optB88-vdW//r2SCAN+rVV10 gives HfCl4 adsorbed on a full inhibitor layer of benzotriazole (bound by benzotriazole + OH* → C6H4N3* + H2O; 2.1 per nm²) on amorphous SiO2 with 4.1 OH per nm² (1.45 nm² cell) (remark: not checked against measurements; one patch of a glass that a learned potential made; the slab has a lower form) an energy of molecular adsorption, with negative values meaning bound of -1.17 eV.
optB88-vdW//r2SCAN+rVV10 predicts that tetrakis(tert-butoxo)hafnium adsorbed on a full inhibitor layer of acetic acid (bound by AcOH + NH2* → C2H3O2* + NH3; 4.3 per nm²), less one molecule per cell, on amorphous Si3N4 with 4.3 NH2 and 4.3 NH per nm² (1.16 nm² cell) (remark: not checked against measurements; crowded by its periodic images; one patch of a glass that a learned potential made; the slab has a lower form) has an energy of molecular adsorption, with negative values meaning bound of -1.59 eV.
rev-vdW-DF2//r2SCAN+rVV10 predicts that tetrakis(tert-butoxo)hafnium adsorbed on a full inhibitor layer of (dimethylamino)trimethylsilane (bound by SiMe3(NMe2) + H* → SiC3H9* + C2H7N; 2.5 per nm²), less one molecule per cell, on amorphous HfO2 with 6.7 OH per nm² (1.19 nm² cell) (remark: not checked against measurements; crowded by its periodic images; one patch of a glass that a learned potential made) has an energy of molecular adsorption, with negative values meaning bound of -1.10 eV.
r2SCAN+rVV10 predicts that MoCl5 adsorbed on a full inhibitor layer of acetylacetone (enol) (bound by Hacac → C5H7O2* + ½ H2; 2.5 per nm²), less one molecule per cell, on clean (0001) facet of Ru (1.57 nm² cell) (remark: not checked against measurements) has an energy of molecular adsorption, with negative values meaning bound of -3.64 eV.
r2SCAN+rVV10 predicts that HfCl4 adsorbed on a full inhibitor layer of ethanol (bound by EtOH → C2H5O* + ½ H2; 6.7 per nm²) on pristine TiN(100) (1.78 nm² cell) (remark: not checked against measurements) has an energy of molecular adsorption, with negative values meaning bound of -0.38 eV.
HSE06-D3(BJ)//r2SCAN+rVV10 gives isopropoxodimethylaluminium adsorbed on a full inhibitor layer of aniline (bound by aniline + OH* → C6H6N* + H2O; 4.5 per nm²), less one molecule per cell, on amorphous Al2O3 film surface with an areal OH density of 7.2/nm² (1.11 nm² cell) (remark: not checked against measurements; one patch of a glass that a learned potential made; the slab has a lower form) an energy of molecular adsorption, with negative values meaning bound of -1.06 eV.
optB88-vdW//r2SCAN+rVV10 gives Hf(NO3)4 adsorbed on a full inhibitor layer of aniline (bound by aniline → C6H6N* + ½ H2; 5.4 per nm²), less one molecule per cell, on clean (111) facet of Cu (1.48 nm² cell) (remark: not checked against measurements) an energy of molecular adsorption, with negative values meaning bound of -0.66 eV.
r2SCAN+rVV10 predicts that bis(ethylcyclopentadienyl)ruthenium adsorbed on a full inhibitor layer of aniline (bound by aniline → C6H6N* + ½ H2; 2.6 per nm²), less one molecule per cell, on clean (110) facet of Mo (1.54 nm² cell) (remark: not checked against measurements) has an energy of molecular adsorption, with negative values meaning bound of -1.02 eV.
optB88-vdW//r2SCAN+rVV10 predicts that (cyclopentadienyl)tris(dimethylamido)hafnium adsorbed on a full inhibitor layer of methanethiol (bound by MeSH → CH3S* + ½ H2; 8.1 per nm²) on clean (110) facet of W (1.48 nm² cell) (remark: not checked against measurements) has an energy of molecular adsorption, with negative values meaning bound of -0.90 eV.
r2SCAN+rVV10 predicts that H2 adsorbed on amorphous TiO2 (4.1 OH/nm²) after the reaction Mo(CO)6 → Mo(CO)5* + CO (1.46 nm² cell) (remark: not checked against measurements; one patch of a glass that a learned potential made) has an energy of molecular adsorption, with negative values meaning bound of -0.08 eV.
HSE06-D3(BJ)//r2SCAN+rVV10 gives tetrakis(dimethylamido)hafnium adsorbed on amorphous Ta2O5 film surface with an areal OH density of 4.7/nm² (1.27 nm² cell) (remark: not checked against measurements; one patch of a glass that a learned potential made; the slab has a lower form) an energy of molecular adsorption, with negative values meaning bound of -2.17 eV.